First-principles data

Li2InNpO6 (R3)
functional: r2SCAN shifted to the HSE06 gap
photon energy at which the direct absorption coefficient reaches 1 μm⁻¹: 2.95 eV
calculated onset energy in excess of the band gap E_g: 0.11 eV
photon energy at which the direct absorption coefficient reaches 10 μm⁻¹: 3.93 eV
absorption coefficient at 589 nm from direct transitions: 0.00 per μm
maximum theoretical PV efficiency for a 0.5-micrometer-thick absorber (direct absorption only): 4.8 %

Rb2MnV2O7 (P42/mnm)
functional: r2SCAN+U shifted to the HSE06 gap
photon energy at which the direct absorption coefficient reaches 1 μm⁻¹: 3.77 eV
calculated onset energy in excess of the band gap E_g: 0.00 eV
photon energy at which the direct absorption coefficient reaches 10 μm⁻¹: 3.78 eV
absorption coefficient at 589 nm from direct transitions: 0.00 per μm
maximum theoretical PV efficiency for a 0.5-micrometer-thick absorber (direct absorption only): 0.3 %

AgCaF6Gd (P-6)
functional: r2SCAN shifted to the HSE06 gap
photon energy at which the direct absorption coefficient reaches 1 μm⁻¹: 6.18 eV
calculated onset energy in excess of the band gap E_g: 0.62 eV
photon energy at which the direct absorption coefficient reaches 10 μm⁻¹: 7.91 eV
absorption coefficient at 589 nm from direct transitions: 0.00 per μm
maximum theoretical PV efficiency for a 0.5-micrometer-thick absorber (direct absorption only): 0.0 %

La2NiO6Ti (P21/c)
functional: r2SCAN+U shifted to the HSE06 gap
photon energy at which the direct absorption coefficient reaches 1 μm⁻¹: 4.63 eV
calculated onset energy in excess of the band gap E_g: 0.08 eV
photon energy at which the direct absorption coefficient reaches 10 μm⁻¹: 4.74 eV
absorption coefficient at 589 nm from direct transitions: 0.00 per μm
maximum theoretical PV efficiency for a 0.5-micrometer-thick absorber (direct absorption only): 0.0 %

RaS4SiSr (P21/m)
functional: r2SCAN+rVV10 shifted to the HSE06 gap
photon energy at which the direct absorption coefficient reaches 1 μm⁻¹: 4.53 eV
calculated onset energy in excess of the band gap E_g: 0.31 eV
photon energy at which the direct absorption coefficient reaches 10 μm⁻¹: 4.93 eV
absorption coefficient at 589 nm from direct transitions: 0.00 per μm
maximum theoretical PV efficiency for a 0.5-micrometer-thick absorber (direct absorption only): 0.0 %

C9H10HoNO9 (P-1)
functional: r2SCAN+rVV10 shifted to the HSE06 gap
remark: 4f levels left out
photon energy at which the direct absorption coefficient reaches 1 μm⁻¹: 3.75 eV
calculated onset energy in excess of the band gap E_g: 0.02 eV
photon energy at which the direct absorption coefficient reaches 10 μm⁻¹: 3.79 eV
absorption coefficient at 589 nm from direct transitions: 0.00 per μm
maximum theoretical PV efficiency for a 0.5-micrometer-thick absorber (direct absorption only): 0.4 %

CaIn2O6Sn (R3)
functional: r2SCAN shifted to the HSE06 gap
photon energy at which the direct absorption coefficient reaches 1 μm⁻¹: 3.74 eV
calculated onset energy in excess of the band gap E_g: 0.38 eV
photon energy at which the direct absorption coefficient reaches 10 μm⁻¹: 4.37 eV
absorption coefficient at 589 nm from direct transitions: 0.00 per μm
maximum theoretical PV efficiency for a 0.5-micrometer-thick absorber (direct absorption only): 0.7 %

Sr2ZnO2Cl2 (I4/mmm)
functional: r2SCAN shifted to the HSE06 gap
photon energy at which the direct absorption coefficient reaches 1 μm⁻¹: 5.34 eV
calculated onset energy in excess of the band gap E_g: 1.98 eV
photon energy at which the direct absorption coefficient reaches 10 μm⁻¹: 6.11 eV
absorption coefficient at 589 nm from direct transitions: 0.00 per μm
maximum theoretical PV efficiency for a 0.5-micrometer-thick absorber (direct absorption only): 0.0 %

AgBi3O10P2 (P1)
functional: r2SCAN shifted to the HSE06 gap with spin–orbit coupling
photon energy at which the direct absorption coefficient reaches 1 μm⁻¹: 3.49 eV
calculated onset energy in excess of the band gap E_g: 0.23 eV
photon energy at which the direct absorption coefficient reaches 10 μm⁻¹: 4.28 eV
absorption coefficient at 589 nm from direct transitions: 0.00 per μm
maximum theoretical PV efficiency for a 0.5-micrometer-thick absorber (direct absorption only): 1.3 %

CaCl2CsI (P4/mmm)
functional: r2SCAN+rVV10 shifted to the HSE06 gap
photon energy at which the direct absorption coefficient reaches 1 μm⁻¹: 6.03 eV
calculated onset energy in excess of the band gap E_g: 0.18 eV
photon energy at which the direct absorption coefficient reaches 10 μm⁻¹: 6.30 eV
absorption coefficient at 589 nm from direct transitions: 0.00 per μm
maximum theoretical PV efficiency for a 0.5-micrometer-thick absorber (direct absorption only): 0.0 %

Ca8Zn3CoSi8O28 (P-4)
functional: r2SCAN+U shifted to the HSE06 gap
photon energy at which the direct absorption coefficient reaches 1 μm⁻¹: 5.14 eV
calculated onset energy in excess of the band gap E_g: 0.69 eV
photon energy at which the direct absorption coefficient reaches 10 μm⁻¹: 6.81 eV
absorption coefficient at 589 nm from direct transitions: 0.00 per μm
maximum theoretical PV efficiency for a 0.5-micrometer-thick absorber (direct absorption only): 0.0 %

AgGaMo2O8 (P-3m1)
functional: r2SCAN shifted to the HSE06 gap
photon energy at which the direct absorption coefficient reaches 1 μm⁻¹: 4.69 eV
calculated onset energy in excess of the band gap E_g: 0.08 eV
photon energy at which the direct absorption coefficient reaches 10 μm⁻¹: 4.88 eV
absorption coefficient at 589 nm from direct transitions: 0.00 per μm
maximum theoretical PV efficiency for a 0.5-micrometer-thick absorber (direct absorption only): 0.0 %

LuZrF7 (P21)
functional: r2SCAN shifted to the HSE06 gap
photon energy at which the direct absorption coefficient reaches 1 μm⁻¹: 8.51 eV
calculated onset energy in excess of the band gap E_g: 0.14 eV
photon energy at which the direct absorption coefficient reaches 10 μm⁻¹: 8.73 eV
absorption coefficient at 589 nm from direct transitions: 0.00 per μm
maximum theoretical PV efficiency for a 0.5-micrometer-thick absorber (direct absorption only): 0.0 %

FeLi2O4Sc (Imma)
functional: r2SCAN+U shifted to the HSE06 gap
photon energy at which the direct absorption coefficient reaches 1 μm⁻¹: 3.72 eV
calculated onset energy in excess of the band gap E_g: 0.65 eV
photon energy at which the direct absorption coefficient reaches 10 μm⁻¹: 4.39 eV
absorption coefficient at 589 nm from direct transitions: 0.00 per μm
maximum theoretical PV efficiency for a 0.5-micrometer-thick absorber (direct absorption only): 1.0 %

TlMnAlF6 (P312)
functional: r2SCAN+U shifted to the HSE06 gap
photon energy at which the direct absorption coefficient reaches 1 μm⁻¹: 5.71 eV
calculated onset energy in excess of the band gap E_g: 0.20 eV
photon energy at which the direct absorption coefficient reaches 10 μm⁻¹: 6.96 eV
absorption coefficient at 589 nm from direct transitions: 0.00 per μm
maximum theoretical PV efficiency for a 0.5-micrometer-thick absorber (direct absorption only): 0.0 %

C2H7O8PSr (P21/c)
functional: r2SCAN+rVV10 shifted to the HSE06 gap
photon energy at which the direct absorption coefficient reaches 1 μm⁻¹: 6.98 eV
calculated onset energy in excess of the band gap E_g: 0.10 eV
photon energy at which the direct absorption coefficient reaches 10 μm⁻¹: 6.99 eV
absorption coefficient at 589 nm from direct transitions: 0.00 per μm
maximum theoretical PV efficiency for a 0.5-micrometer-thick absorber (direct absorption only): 0.0 %

NaHgMnCl5 (C2/c)
functional: r2SCAN+U+rVV10 shifted to the HSE06 gap
photon energy at which the direct absorption coefficient reaches 1 μm⁻¹: 3.52 eV
calculated onset energy in excess of the band gap E_g: 0.30 eV
photon energy at which the direct absorption coefficient reaches 10 μm⁻¹: 4.09 eV
absorption coefficient at 589 nm from direct transitions: 0.00 per μm
maximum theoretical PV efficiency for a 0.5-micrometer-thick absorber (direct absorption only): 1.2 %

CoF6MnZn (P-31c)
functional: r2SCAN+U shifted to the HSE06 gap
photon energy at which the direct absorption coefficient reaches 1 μm⁻¹: 5.57 eV
calculated onset energy in excess of the band gap E_g: 1.15 eV
photon energy at which the direct absorption coefficient reaches 10 μm⁻¹: 7.43 eV
absorption coefficient at 589 nm from direct transitions: 0.00 per μm
maximum theoretical PV efficiency for a 0.5-micrometer-thick absorber (direct absorption only): 0.0 %

C13H17N3O (P21)
functional: r2SCAN+rVV10 shifted to the HSE06 gap
photon energy at which the direct absorption coefficient reaches 1 μm⁻¹: 4.79 eV
calculated onset energy in excess of the band gap E_g: 0.11 eV
photon energy at which the direct absorption coefficient reaches 10 μm⁻¹: 4.83 eV
absorption coefficient at 589 nm from direct transitions: 0.00 per μm
maximum theoretical PV efficiency for a 0.5-micrometer-thick absorber (direct absorption only): 0.0 %

α-Bi5IO7
functional: r2SCAN+rVV10 shifted to the HSE06 gap
photon energy at which the direct absorption coefficient reaches 1 μm⁻¹: 3.92 eV
calculated onset energy in excess of the band gap E_g: 0.21 eV
photon energy at which the direct absorption coefficient reaches 10 μm⁻¹: 4.15 eV
absorption coefficient at 589 nm from direct transitions: 0.00 per μm
maximum theoretical PV efficiency for a 0.5-micrometer-thick absorber (direct absorption only): 0.1 %

Ag3Br6Na2Tl (C2/m)
functional: r2SCAN+rVV10 shifted to the HSE06 gap
photon energy at which the direct absorption coefficient reaches 1 μm⁻¹: 3.71 eV
calculated onset energy in excess of the band gap E_g: 0.65 eV
photon energy at which the direct absorption coefficient reaches 10 μm⁻¹: 4.13 eV
absorption coefficient at 589 nm from direct transitions: 0.00 per μm
maximum theoretical PV efficiency for a 0.5-micrometer-thick absorber (direct absorption only): 0.4 %

InO4P (C2221)
functional: r2SCAN shifted to the HSE06 gap
photon energy at which the direct absorption coefficient reaches 1 μm⁻¹: 5.61 eV
calculated onset energy in excess of the band gap E_g: 0.83 eV
photon energy at which the direct absorption coefficient reaches 10 μm⁻¹: 6.31 eV
absorption coefficient at 589 nm from direct transitions: 0.00 per μm
maximum theoretical PV efficiency for a 0.5-micrometer-thick absorber (direct absorption only): 0.0 %

alpha-BLi3O3
functional: r2SCAN shifted to the HSE06 gap
photon energy at which the direct absorption coefficient reaches 1 μm⁻¹: 7.93 eV
calculated onset energy in excess of the band gap E_g: 0.66 eV
photon energy at which the direct absorption coefficient reaches 10 μm⁻¹: 8.66 eV
absorption coefficient at 589 nm from direct transitions: 0.00 per μm
maximum theoretical PV efficiency for a 0.5-micrometer-thick absorber (direct absorption only): 0.0 %

C12H16Cu2N8 (Fdd2)
functional: r2SCAN+rVV10 shifted to the HSE06 gap
photon energy at which the direct absorption coefficient reaches 1 μm⁻¹: 4.33 eV
calculated onset energy in excess of the band gap E_g: 0.07 eV
photon energy at which the direct absorption coefficient reaches 10 μm⁻¹: 5.26 eV
absorption coefficient at 589 nm from direct transitions: 0.00 per μm
maximum theoretical PV efficiency for a 0.5-micrometer-thick absorber (direct absorption only): 0.0 %

K2Na2Gd4Nb2O13 (C2/c)
functional: r2SCAN shifted to the HSE06 gap
photon energy at which the direct absorption coefficient reaches 1 μm⁻¹: 5.57 eV
calculated onset energy in excess of the band gap E_g: 0.08 eV
photon energy at which the direct absorption coefficient reaches 10 μm⁻¹: 5.80 eV
absorption coefficient at 589 nm from direct transitions: 0.00 per μm
maximum theoretical PV efficiency for a 0.5-micrometer-thick absorber (direct absorption only): 0.0 %

Li3Tl3CdBr8 (R-3m)
functional: r2SCAN+rVV10 shifted to the HSE06 gap
photon energy at which the direct absorption coefficient reaches 1 μm⁻¹: 3.98 eV
calculated onset energy in excess of the band gap E_g: 1.25 eV
photon energy at which the direct absorption coefficient reaches 10 μm⁻¹: 4.28 eV
absorption coefficient at 589 nm from direct transitions: 0.00 per μm
maximum theoretical PV efficiency for a 0.5-micrometer-thick absorber (direct absorption only): 0.1 %

I6InK2Rb3 (C2/m)
functional: r2SCAN+rVV10 shifted to the HSE06 gap
photon energy at which the direct absorption coefficient reaches 1 μm⁻¹: 3.74 eV
calculated onset energy in excess of the band gap E_g: 0.02 eV
photon energy at which the direct absorption coefficient reaches 10 μm⁻¹: 4.23 eV
absorption coefficient at 589 nm from direct transitions: 0.00 per μm
maximum theoretical PV efficiency for a 0.5-micrometer-thick absorber (direct absorption only): 0.4 %

CsH5N2 (Pnma)
functional: r2SCAN shifted to the HSE06 gap
photon energy at which the direct absorption coefficient reaches 1 μm⁻¹: 4.01 eV
calculated onset energy in excess of the band gap E_g: 0.08 eV
photon energy at which the direct absorption coefficient reaches 10 μm⁻¹: 5.57 eV
absorption coefficient at 589 nm from direct transitions: 0.00 per μm
maximum theoretical PV efficiency for a 0.5-micrometer-thick absorber (direct absorption only): 0.0 %

Li2S4SnSr (I-42m)
functional: r2SCAN shifted to the HSE06 gap
photon energy at which the direct absorption coefficient reaches 1 μm⁻¹: 4.12 eV
calculated onset energy in excess of the band gap E_g: 0.49 eV
photon energy at which the direct absorption coefficient reaches 10 μm⁻¹: 4.29 eV
absorption coefficient at 589 nm from direct transitions: 0.00 per μm
maximum theoretical PV efficiency for a 0.5-micrometer-thick absorber (direct absorption only): 0.0 %

BaGa3LaO7 (Cmm2)
functional: r2SCAN shifted to the HSE06 gap
photon energy at which the direct absorption coefficient reaches 1 μm⁻¹: 5.15 eV
calculated onset energy in excess of the band gap E_g: 0.03 eV
photon energy at which the direct absorption coefficient reaches 10 μm⁻¹: 5.99 eV
absorption coefficient at 589 nm from direct transitions: 0.00 per μm
maximum theoretical PV efficiency for a 0.5-micrometer-thick absorber (direct absorption only): 0.0 %

C10H14CuO4 (P21/c)
functional: r2SCAN+rVV10 shifted to the HSE06 gap
photon energy at which the direct absorption coefficient reaches 1 μm⁻¹: 4.66 eV
calculated onset energy in excess of the band gap E_g: 0.97 eV
photon energy at which the direct absorption coefficient reaches 10 μm⁻¹: 4.84 eV
absorption coefficient at 589 nm from direct transitions: 0.00 per μm
maximum theoretical PV efficiency for a 0.5-micrometer-thick absorber (direct absorption only): 0.1 %

AcNaO8S2 (P-1)
functional: r2SCAN shifted to the HSE06 gap
photon energy at which the direct absorption coefficient reaches 1 μm⁻¹: 8.57 eV
calculated onset energy in excess of the band gap E_g: 0.78 eV
photon energy at which the direct absorption coefficient reaches 10 μm⁻¹: 8.90 eV
absorption coefficient at 589 nm from direct transitions: 0.00 per μm
maximum theoretical PV efficiency for a 0.5-micrometer-thick absorber (direct absorption only): 0.0 %